Relaxed structures from a DFT study of interstitial As at the Frank partial of interstitial type in Si (Fd-3m)

They can include metastable forms and reference structures, such as a clean host or a free molecule. Learned potentials proposed many of the starting structures, and made any amorphous part.

The defect in the dipole's cell (AsSi624, net moment 1 μB), relaxed in r2SCAN:
625
Lattice="20.0514 -20.3168 -0.0005 20.2121 20.3168 -0.0013 0 0 15.3992" pbc="T T T"
Si 25.355 -12.407 0.022
Si 18.648 -9.76 0.018
Si 14.119 -9.157 0.002
Si 20.896 -9.017 0.04
Si 14.136 -6.765 0.042
Si 27.902 2.812 0.029
Si 18.8 9.022 0.039
Si 25.566 9.247 0.02
Si 21.046 9.778 0.017
Si 14.34 12.388 0.027
Si 25.37 -10.068 0.063
Si 27.656 -9.548 0.109
Si 27.657 -7.172 0.131
Si 20.921 -6.666 0.081
Si 23.199 -5.986 0.103
Si 16.371 -5.897 0.068
Si 23.242 -3.61 0.143
Si 16.386 -3.517 0.119
Si 11.802 -2.805 0.121
Si 18.664 -2.739 0.131
Si 21.049 2.754 0.123
Si 23.331 3.539 0.106
Si 16.457 3.602 0.14
Si 23.331 5.928 0.064
Si 16.5 5.977 0.1
Si 9.78 6.551 0.134
Si 18.778 6.67 0.078
Si 25.539 6.872 0.075
Si 12.046 7.127 0.122
Si 12.045 9.504 0.109
Si 14.326 10.045 0.062
Si 29.938 -6.652 0.169
Si 29.964 -4.289 0.249
Si 25.528 -2.912 0.171
Si 18.716 -0.366 0.193
Si 20.991 0.379 0.194
Si 14.171 2.89 0.168
Si 9.759 4.157 0.177
Si 25.521 -0.489 0.287
Si 14.179 0.471 0.28
Si 11.917 -0.293 0.426
Si 27.784 0.244 0.445
Si 8.294 -1.329 1.471
Si 31.36 1.33 1.464
Si 6.006 -1.128 1.594
Si 33.653 1.147 1.593
Si 19.732 -19.144 1.749
Si 35.838 -1.948 1.743
Si 33.73 -1.117 1.663
Si 5.946 1.132 1.651
Si 3.834 1.957 1.738
Si 37.796 1.981 1.731
Si 22.076 18.36 1.73
Si 19.927 19.163 1.75
Si 17.556 -15.994 1.833
Si 6.381 -4.747 1.842
Si 8.502 -3.621 1.841
Si 31.176 3.64 1.811
Si 33.296 4.781 1.827
Si 22.122 16.021 1.833
Si 24.115 -16.063 1.868
Si 19.751 -15.205 1.852
Si 26.442 -13.26 1.946
Si 13.077 -13.207 1.86
Si 19.753 -12.874 1.896
Si 15.261 -12.23 1.883
Si 21.987 -12.149 1.919
Si 15.273 -9.872 1.923
Si 10.81 -9.562 1.887
Si 17.502 -9.018 1.946
Si 10.857 -7.183 1.885
Si 33.335 -4.744 1.906
Si 35.626 -4.25 1.874
Si 6.36 4.734 1.899
Si 28.841 7.225 1.875
Si 22.194 9.042 1.946
Si 28.888 9.607 1.885
Si 24.409 9.93 1.937
Si 17.705 12.154 1.921
Si 24.421 12.281 1.894
Si 19.936 12.889 1.896
Si 26.608 13.248 1.868
Si 19.931 15.221 1.854
Si 28.744 -10.459 2.037
Si 22.01 -9.815 1.962
Si 24.286 -9.193 1.988
Si 24.309 -6.831 2.024
Si 17.52 -6.657 1.988
Si 12.98 -6.025 1.97
Si 19.783 -5.885 2.009
Si 12.97 -3.59 2.035
Si 24.483 2.75 2.038
Si 19.893 3.53 2.045
Si 26.745 3.602 1.987
Si 19.919 5.895 2.006
Si 26.722 6.056 1.956
Si 13.114 6.195 2.049
Si 22.179 6.677 1.986
Si 15.393 6.82 2.023
Si 8.695 7.481 2.045
Si 15.414 9.183 1.989
Si 17.686 9.818 1.961
Si 10.966 10.403 2.049
Si 13.257 13.245 1.953
Si 31.017 -7.548 2.073
Si 26.59 -6.22 2.052
Si 26.625 -3.812 2.09
Si 19.816 -3.521 2.051
Si 22.104 -2.792 2.07
Si 15.231 -2.735 2.051
Si 22.131 -0.413 2.126
Si 17.576 0.421 2.125
Si 17.604 2.797 2.066
Si 10.795 3.152 2.136
Si 13.075 3.791 2.083
Si 28.907 -3.19 2.156
Si 15.309 -0.341 2.178
Si 24.396 0.35 2.177
Si 28.815 -0.746 2.45
Si 10.879 0.717 2.427
Si 8.823 -0.061 3.333
Si 30.857 0.074 3.345
Si 5.025 -1.911 3.541
Si 34.632 1.937 3.544
Si 32.531 -1.59 3.583
Si 2.869 -1.15 3.646
Si 36.789 1.172 3.645
Si 7.147 1.599 3.571
Si 20.745 -18.341 3.679
Si 36.832 -1.142 3.667
Si 2.832 1.16 3.662
Si 34.502 4.23 3.743
Si 18.919 18.358 3.681
Si 20.828 -16 3.772
Si 23.046 -15.265 3.796
Si 16.459 -15.228 3.761
Si 23.078 -12.953 3.84
Si 16.428 -12.906 3.803
Si 18.642 -12.1 3.823
Si 11.956 -10.225 3.811
Si 14.117 -9.16 3.85
Si 9.707 -6.528 3.799
Si 5.173 -4.197 3.755
Si 9.727 -4.139 3.786
Si 32.248 -3.879 3.824
Si 7.445 3.88 3.82
Si 29.964 4.169 3.766
Si 29.987 6.564 3.79
Si 32.122 7.727 3.787
Si 25.58 9.196 3.846
Si 27.74 10.266 3.808
Si 21.046 12.12 3.825
Si 27.783 12.63 3.791
Si 16.617 12.956 3.844
Si 23.25 12.951 3.807
Si 16.644 15.27 3.801
Si 23.215 15.267 3.766
Si 18.856 16.015 3.776
Si 25.358 -12.4 3.871
Si 25.375 -10.058 3.91
Si 18.649 -9.76 3.866
Si 20.898 -9.013 3.889
Si 14.136 -6.768 3.89
Si 20.924 -6.662 3.929
Si 16.371 -5.898 3.916
Si 27.896 2.827 3.943
Si 23.335 5.915 3.91
Si 18.776 6.669 3.928
Si 25.568 6.797 3.88
Si 18.798 9.021 3.889
Si 21.043 9.778 3.866
Si 14.327 10.046 3.913
Si 14.341 12.39 3.877
Si 27.66 -9.534 3.956
Si 27.658 -7.153 3.974
Si 29.924 -6.581 3.994
Si 23.204 -5.977 3.952
Si 29.94 -4.182 4.047
Si 23.248 -3.6 3.992
Si 16.386 -3.518 3.968
Si 25.534 -2.894 4.021
Si 11.801 -2.808 3.969
Si 18.664 -2.74 3.979
Si 18.716 -0.367 4.043
Si 20.991 0.376 4.043
Si 21.045 2.749 3.974
Si 14.171 2.889 4.017
Si 23.324 3.531 3.957
Si 16.458 3.6 3.989
Si 9.759 4.156 4.027
Si 16.499 5.975 3.95
Si 9.78 6.549 3.984
Si 12.048 7.12 3.975
Si 12.049 9.493 3.963
Si 25.523 -0.468 4.131
Si 14.179 0.47 4.13
Si 11.917 -0.295 4.276
Si 27.782 0.298 4.291
Si 8.294 -1.329 5.318
Si 31.373 1.354 5.333
Si 6.006 -1.128 5.444
Si 33.721 -1.114 5.517
Si 5.947 1.132 5.502
Si 33.661 1.149 5.454
Si 19.73 -19.143 5.6
Si 35.832 -1.945 5.593
Si 3.835 1.958 5.587
Si 37.793 1.981 5.583
Si 22.077 18.362 5.583
Si 19.928 19.164 5.601
Si 24.116 -16.062 5.718
Si 17.556 -15.993 5.679
Si 19.752 -15.204 5.7
Si 13.081 -13.2 5.708
Si 19.754 -12.873 5.743
Si 15.264 -12.227 5.732
Si 10.81 -9.561 5.734
Si 10.857 -7.183 5.732
Si 6.381 -4.748 5.685
Si 35.623 -4.247 5.721
Si 8.502 -3.622 5.686
Si 31.187 3.658 5.671
Si 6.361 4.735 5.748
Si 33.305 4.789 5.679
Si 28.841 7.228 5.724
Si 28.887 9.609 5.73
Si 24.423 12.275 5.725
Si 19.936 12.89 5.747
Si 26.608 13.246 5.706
Si 19.932 15.221 5.705
Si 22.121 16.023 5.687
Si 26.442 -13.258 5.794
Si 21.988 -12.148 5.767
Si 15.274 -9.87 5.771
Si 22.011 -9.813 5.81
Si 24.287 -9.19 5.836
Si 17.503 -9.017 5.794
Si 17.521 -6.656 5.837
Si 12.98 -6.025 5.817
Si 33.331 -4.737 5.752
Si 26.721 6.061 5.811
Si 22.181 6.674 5.83
Si 22.194 9.039 5.79
Si 15.414 9.183 5.838
Si 17.686 9.818 5.812
Si 24.412 9.922 5.755
Si 17.706 12.154 5.772
Si 13.254 13.251 5.799
Si 28.743 -10.456 5.883
Si 31.009 -7.526 5.892
Si 24.31 -6.827 5.873
Si 26.592 -6.214 5.901
Si 19.784 -5.884 5.857
Si 26.628 -3.805 5.936
Si 12.97 -3.59 5.883
Si 19.817 -3.52 5.9
Si 22.106 -2.792 5.92
Si 15.231 -2.736 5.899
Si 24.476 2.748 5.893
Si 17.602 2.796 5.916
Si 19.89 3.529 5.895
Si 26.735 3.611 5.864
Si 13.075 3.79 5.934
Si 19.92 5.894 5.854
Si 13.114 6.193 5.902
Si 15.392 6.82 5.872
Si 8.696 7.484 5.893
Si 10.962 10.418 5.883
Si 28.906 -3.164 6.002
Si 22.13 -0.414 5.976
Si 15.309 -0.342 6.028
Si 24.396 0.348 6.029
Si 17.577 0.42 5.975
Si 10.794 3.151 5.986
Si 28.81 -0.714 6.305
Si 10.878 0.717 6.276
Si 8.823 -0.064 7.182
Si 30.853 0.097 7.21
Si 5.028 -1.916 7.391
Si 32.516 -1.584 7.438
Si 7.148 1.599 7.421
Si 34.632 1.942 7.405
Si 20.747 -18.342 7.529
Si 2.873 -1.151 7.497
Si 36.83 -1.141 7.515
Si 2.834 1.16 7.512
Si 36.788 1.173 7.499
Si 18.918 18.358 7.531
Si 20.827 -16.001 7.621
Si 23.044 -15.266 7.645
Si 16.467 -15.225 7.61
Si 7.569 -7.671 7.635
Si 9.708 -6.52 7.644
Si 5.178 -4.204 7.603
Si 9.727 -4.133 7.633
Si 29.973 4.19 7.618
Si 34.511 4.238 7.595
Si 29.993 6.584 7.64
Si 32.129 7.738 7.635
Si 27.736 10.288 7.646
Si 16.64 15.272 7.65
Si 23.221 15.257 7.613
Si 18.854 16.015 7.625
Si 23.076 -12.955 7.689
Si 16.434 -12.902 7.651
Si 25.356 -12.403 7.719
Si 18.646 -12.099 7.672
Si 11.958 -10.215 7.66
Si 18.651 -9.759 7.715
Si 14.12 -9.156 7.698
Si 20.899 -9.014 7.738
Si 14.136 -6.765 7.739
Si 32.248 -3.879 7.673
Si 7.445 3.88 7.67
Si 25.544 6.855 7.701
Si 18.801 9.021 7.738
Si 25.568 9.234 7.678
Si 21.046 9.778 7.713
Si 21.05 12.119 7.674
Si 14.339 12.39 7.723
Si 23.258 12.937 7.652
Si 16.615 12.958 7.693
Si 25.372 -10.062 7.758
Si 27.657 -9.54 7.803
Si 27.655 -7.162 7.819
Si 20.923 -6.664 7.778
Si 29.925 -6.604 7.825
Si 23.203 -5.981 7.801
Si 16.372 -5.897 7.765
Si 23.246 -3.605 7.842
Si 16.386 -3.517 7.817
Si 11.802 -2.805 7.818
Si 18.664 -2.74 7.828
Si 21.042 2.75 7.824
Si 27.909 2.834 7.801
Si 23.32 3.534 7.81
Si 16.456 3.601 7.838
Si 23.331 5.923 7.76
Si 16.5 5.976 7.799
Si 9.78 6.551 7.833
Si 18.778 6.67 7.776
Si 12.046 7.128 7.821
Si 12.044 9.506 7.805
Si 14.325 10.047 7.76
Si 29.946 -4.221 7.865
Si 25.534 -2.905 7.873
Si 18.717 -0.367 7.893
Si 20.994 0.375 7.895
Si 14.17 2.889 7.868
Si 9.759 4.157 7.876
Si 25.519 -0.48 7.981
Si 14.179 0.47 7.98
Si 11.917 -0.294 8.125
Si 27.769 0.284 8.168
Si 8.294 -1.331 9.169
Si 31.357 1.375 9.213
Si 6.007 -1.13 9.294
Si 33.647 1.154 9.31
Si 19.733 -19.144 9.45
Si 35.831 -1.943 9.441
Si 33.718 -1.111 9.365
Si 5.947 1.13 9.351
Si 3.836 1.957 9.437
Si 37.798 1.98 9.434
Si 22.078 18.357 9.43
Si 19.93 19.162 9.45
Si 17.557 -15.995 9.53
Si 6.383 -4.751 9.537
Si 8.503 -3.624 9.537
Si 31.192 3.698 9.528
Si 33.319 4.802 9.528
Si 22.125 16.017 9.534
Si 24.115 -16.062 9.568
Si 19.752 -15.206 9.55
Si 26.441 -13.259 9.644
Si 13.092 -13.185 9.556
Si 19.75 -12.876 9.594
Si 15.274 -12.221 9.579
Si 21.985 -12.153 9.617
Si 15.278 -9.863 9.62
Si 10.814 -9.542 9.581
Si 17.505 -9.015 9.643
Si 10.856 -7.169 9.579
Si 33.33 -4.745 9.599
Si 35.621 -4.246 9.571
Si 26.678 3.741 9.608
Si 6.36 4.735 9.597
Si 26.697 6.154 9.621
Si 28.846 7.277 9.562
Si 22.195 9.044 9.641
Si 28.882 9.645 9.57
Si 24.416 9.919 9.612
Si 17.706 12.154 9.62
Si 24.426 12.272 9.58
Si 19.938 12.889 9.596
Si 13.254 13.246 9.646
Si 26.612 13.242 9.559
Si 19.932 15.22 9.553
Si 28.742 -10.457 9.732
Si 22.006 -9.82 9.66
Si 24.282 -9.201 9.685
Si 31.007 -7.525 9.742
Si 24.302 -6.842 9.722
Si 17.521 -6.654 9.686
Si 26.584 -6.236 9.748
Si 12.982 -6.018 9.667
Si 19.783 -5.886 9.706
Si 12.97 -3.585 9.733
Si 19.815 -3.521 9.749
Si 15.233 -2.733 9.749
Si 24.471 2.754 9.749
Si 19.887 3.532 9.743
Si 19.919 5.896 9.704
Si 13.113 6.197 9.748
Si 22.178 6.681 9.679
Si 15.392 6.821 9.721
Si 8.695 7.483 9.742
Si 15.414 9.184 9.686
Si 17.687 9.818 9.66
Si 10.96 10.419 9.733
Si 26.625 -3.836 9.781
Si 28.925 -3.252 9.816
Si 22.104 -2.798 9.77
Si 22.135 -0.415 9.83
Si 17.577 0.422 9.825
Si 17.6 2.798 9.765
Si 10.794 3.152 9.836
Si 13.075 3.793 9.783
Si 15.31 -0.34 9.877
Si 24.408 0.338 9.882
Si 28.836 -0.858 10.119
Si 10.878 0.717 10.126
Si 8.823 -0.064 11.033
Si 30.84 0.037 11.035
Si 5.028 -1.917 11.241
Si 32.527 -1.614 11.283
Si 2.872 -1.153 11.345
Si 36.789 1.172 11.348
Si 7.148 1.598 11.271
Si 34.632 1.939 11.255
Si 20.748 -18.343 11.379
Si 36.83 -1.141 11.364
Si 2.835 1.158 11.361
Si 34.511 4.233 11.446
Si 18.918 18.357 11.379
Si 20.826 -16.002 11.472
Si 23.043 -15.267 11.495
Si 16.465 -15.228 11.461
Si 23.074 -12.956 11.54
Si 16.428 -12.907 11.504
Si 18.639 -12.106 11.523
Si 11.983 -10.152 11.511
Si 14.141 -9.125 11.55
Si 9.709 -6.523 11.499
Si 5.178 -4.204 11.454
Si 9.727 -4.136 11.486
Si 32.251 -3.901 11.527
Si 7.445 3.88 11.519
Si 30.077 4.468 11.462
Si 30.058 6.777 11.49
Si 32.188 7.829 11.487
Si 25.573 9.224 11.542
Si 27.741 10.279 11.509
Si 21.05 12.119 11.524
Si 27.783 12.64 11.49
Si 23.259 12.937 11.504
Si 16.615 12.958 11.542
Si 16.64 15.273 11.499
Si 23.221 15.256 11.464
Si 18.855 16.015 11.474
Si 25.355 -12.405 11.57
Si 25.37 -10.065 11.609
Si 18.641 -9.768 11.566
Si 20.887 -9.031 11.588
Si 14.146 -6.744 11.59
Si 20.905 -6.686 11.629
Si 16.38 -5.886 11.616
Si 27.902 3.544 11.568
Si 23.329 5.931 11.608
Si 16.5 5.977 11.649
Si 18.778 6.671 11.627
Si 25.55 6.84 11.575
Si 18.801 9.022 11.588
Si 21.047 9.779 11.564
Si 14.326 10.047 11.61
Si 14.339 12.39 11.572
Si 27.656 -9.545 11.655
Si 27.654 -7.168 11.672
Si 29.925 -6.611 11.686
Si 23.179 -6.021 11.652
Si 29.948 -4.231 11.735
Si 23.207 -3.66 11.693
Si 16.391 -3.51 11.668
Si 25.483 -2.997 11.721
Si 11.802 -2.805 11.669
Si 18.668 -2.735 11.679
Si 18.718 -0.364 11.742
Si 20.994 0.38 11.743
Si 21.038 2.753 11.671
Si 14.17 2.891 11.717
Si 23.31 3.548 11.655
Si 16.457 3.602 11.689
Si 9.759 4.157 11.726
Si 9.78 6.551 11.683
Si 12.046 7.127 11.67
Si 12.044 9.505 11.655
Si 25.423 -0.606 11.849
Si 14.179 0.471 11.83
Si 11.917 -0.293 11.975
Si 27.727 -0.369 12.104
As 28.618 1.675 12.678
Si 8.294 -1.331 13.02
Si 31.307 1.361 13.015
Si 6.006 -1.13 13.144
Si 33.632 1.147 13.146
Si 33.716 -1.115 13.21
Si 5.947 1.13 13.201
Si 19.733 -19.145 13.299
Si 35.83 -1.943 13.29
Si 3.836 1.957 13.287
Si 37.797 1.979 13.282
Si 22.078 18.357 13.28
Si 19.93 19.162 13.299
Si 24.115 -16.063 13.418
Si 17.555 -15.996 13.382
Si 19.749 -15.207 13.402
Si 13.093 -13.182 13.413
Si 19.748 -12.878 13.445
Si 15.273 -12.219 13.436
Si 10.816 -9.54 13.44
Si 10.858 -7.168 13.438
Si 6.383 -4.751 13.389
Si 35.623 -4.246 13.422
Si 8.503 -3.624 13.389
Si 31.2 3.691 13.359
Si 6.36 4.734 13.447
Si 33.319 4.806 13.378
Si 28.845 7.286 13.439
Si 28.886 9.65 13.446
Si 24.426 12.27 13.434
Si 19.937 12.889 13.446
Si 26.612 13.242 13.413
Si 19.932 15.22 13.403
Si 22.124 16.017 13.384
Si 26.441 -13.259 13.495
Si 21.983 -12.156 13.469
Si 15.278 -9.862 13.474
Si 22.002 -9.824 13.511
Si 24.278 -9.21 13.539
Si 17.505 -9.014 13.496
Si 17.521 -6.653 13.539
Si 12.983 -6.017 13.52
Si 33.334 -4.751 13.455
Si 26.682 6.203 13.549
Si 22.18 6.681 13.534
Si 22.196 9.043 13.493
Si 15.414 9.184 13.537
Si 17.687 9.818 13.51
Si 24.418 9.916 13.472
Si 17.705 12.154 13.47
Si 13.256 13.241 13.5
Si 28.742 -10.458 13.584
Si 31.011 -7.532 13.6
Si 24.295 -6.853 13.577
Si 26.577 -6.255 13.605
Si 19.783 -5.884 13.559
Si 26.608 -3.862 13.648
Si 12.971 -3.584 13.585
Si 19.817 -3.518 13.601
Si 22.105 -2.793 13.62
Si 15.233 -2.732 13.6
Si 17.602 2.799 13.616
Si 24.481 2.775 13.569
Si 19.89 3.532 13.596
Si 13.075 3.793 13.633
Si 26.678 3.802 13.593
Si 19.921 5.897 13.554
Si 13.113 6.197 13.599
Si 15.392 6.821 13.572
Si 8.695 7.482 13.593
Si 10.962 10.414 13.585
Si 22.134 -0.406 13.677
Si 15.31 -0.339 13.727
Si 17.577 0.423 13.674
Si 24.403 0.357 13.737
Si 10.795 3.152 13.686
Si 28.924 -3.377 13.767
Si 10.878 0.717 13.976
Si 28.823 -1.04 14.137
Si 8.823 -0.063 14.883
Si 30.843 0.031 14.872
Si 5.027 -1.917 15.091
Si 32.532 -1.606 15.138
Si 7.148 1.599 15.12
Si 34.628 1.939 15.085
Si 20.747 -18.343 15.228
Si 2.872 -1.152 15.195
Si 36.83 -1.141 15.214
Si 2.835 1.159 15.211
Si 36.786 1.173 15.195
Si 18.917 18.358 15.228
Si 20.826 -16.002 15.322
Si 23.043 -15.268 15.346
Si 16.463 -15.227 15.313
Si 7.57 -7.669 15.35
Si 5.177 -4.204 15.305
Si 9.727 -4.133 15.338
Si 29.96 4.177 15.304
Si 34.507 4.232 15.296
Si 29.988 6.574 15.337
Si 32.124 7.733 15.338
Si 16.642 15.271 15.349
Si 23.22 15.256 15.315
Si 18.855 16.015 15.324
Si 23.074 -12.957 15.391
Si 16.431 -12.905 15.357
Si 18.643 -12.101 15.375
Si 11.957 -10.219 15.363
Si 9.709 -6.519 15.353
Si 32.251 -3.897 15.378
Si 7.445 3.88 15.369
Si 27.737 10.29 15.373
Si 21.049 12.119 15.375
Si 23.258 12.936 15.357
Si 16.615 12.956 15.392
